ZnHf (Pm-3m) | r²SCAN+rVV10 | net moment: 0.00 μB per atom
W12Sc11ZnO48 (P1) | r²SCAN+U (remark: the magnetic order is undecided) | net moment: 0.01 μB per atom
Bi2Ca (Cmcm) | r²SCAN+rVV10 | net moment: 0.00 μB per atom
KAsO2NH (R-3) | r²SCAN | net moment: 0.00 μB per atom
Sc5Se4S (R-3m) | r²SCAN+rVV10 | net moment: 0.00 μB per atom
BiLa2Te (R-3m) | r²SCAN+rVV10 | net moment: 0.00 μB per atom
monoclinic Bi2Te4O11 | HSE06 | net moment: 0.00 μB per atom
fluorite CaF2 | r²SCAN+rVV10 | net moment: 0.00 μB per atom
InMg2AgS4 (I-42m) | r²SCAN+rVV10 | net moment: 0.00 μB per atom
AlV3C2 (P6_3/mmc) | r²SCAN | net moment: 0.00 μB per atom
GaIrY (Pnma) | r²SCAN | net moment: 0.00 μB per atom
DyLiO2 (P2_1/c) | r²SCAN (remark: 4f moments left out) | net moment: 0.00 μB per atom